Calculated properties

- hydroxylated monoclinic HfO2(-111), with 2.3 terminal OH, 2.3 bridging OH and 2.3 H2O per nm², Hf atom (in C6H19HfN3; bonded to 3 N, and to 3 O of the surface) of reacted Hf(NMe2)4 (split into C6H19HfN3 (with H from the slab, on Hf and O) and C2H7N (with H from the slab, with no bond to the surface)), coverage 0.76 per nm²: PBEsol ΔSCF on r2SCAN+rVV10 geometries (remark: its lab check passed, but had no case like this; its calibration, in a metal, may not carry over; other products may be lower; less sure for a transition metal in a compound) Hf 4f7/2 BE (vs. E_vac of the adsorbate-free surface, one-point calibration to experiment) 20.42 eV